Simulation summary

formula; symmetry; case; functional; remark; result
hexagonal ordered W0.5Mo0.5STe; P-6m2; neutral Vac_Te defect, 24-atom host supercell; GGA-PBE; -; calculated ε(lowest unoccupied) − ε(highest occupied) 0.000 eV
InAs (indium arsenide); -; Ga_In defect, 1 out of 16; DFT-LDA; -; calculated ε(lowest unoccupied) − ε(highest occupied) 0.000 eV
trigonal ordered Ge0.25Si0.75; P3m1; As_Ge defect (next to 1 Ge and 3 Si), 1 out of 9; DFT-LDA; -; calculated ε(lowest unoccupied) − ε(highest occupied) 0.000 eV
trigonal Al2NP; P3m1; Mg_Al defect (4-fold site), ε_biaxial = +1%, strain plane (0001) in the ordered-cell basis, doping level 1/18; DFT-LDA; doubtful: the moment doesn't fit the electron count, so bands are partly filled on this k-mesh; calculated ε(lowest unoccupied) − ε(highest occupied) 0.000 eV
trigonal AlGa2N3; P3m1; C_N defect (next to 4 Ga), +4.5% (0001) biaxial strain ({111} of the parent cubic lattice), 1 out of 12 replaced; PBE0; -; calculated ε(lowest unoccupied) − ε(highest occupied) 0.000 eV
BaSr3F8; Pm-3m; neutral H interstitial, 24-atom cell; BLYP; -; calculated ε(lowest unoccupied) − ε(highest occupied) 3.000 eV
hexagonal ordered W0.25Mo0.75S2; P-6m2; Sb_W defect, 1 out of 4; vdW-DF2; doubtful: the moment doesn't fit the electron count, so bands are partly filled on this k-mesh; calculated ε(lowest unoccupied) − ε(highest occupied) 0.000 eV
rhombohedral ordered CoGe0.25Si0.75; R3; Pt_Co defect (next to 6 Co, 1 Ge and 6 Si), 1 out of 16; DFT-LDA; -; calculated ε(lowest unoccupied) − ε(highest occupied) 0.000 eV
trigonal ordered WSSe0.5Te0.5; P3m1; neutral S_i defect, 24-atom host supercell; optB88-vdW; doubtful: the cells may differ in a second way, such as a distortion that only some of them made, so their differences needn't come from the stated change; calculated ε(lowest unoccupied) − ε(highest occupied) 0.000 eV
rhombohedral Sb2SnTe4; R-3m; P_Te defect (3-fold site), doped with 25% phosphorus; rev-vdW-DF2; -; calculated ε(lowest unoccupied) − ε(highest occupied) 0.000 eV
monoclinic ordered GeS0.25Se0.375Te0.375; Pm; Bi_Ge defect (site 4 of 8), doped with 12.5% bismuth; rVV10; -; calculated ε(lowest unoccupied) − ε(highest occupied) 0.000 eV
orthorhombic Ge6Si5Sn; Pmm2; -; GGA-PBEsol; -; "calculated ε(lowest unoccupied) − ε(highest occupied) 0.186 eV; calculated largest eigenvalue gap in the neighborhood of the Fermi level 0.208 eV"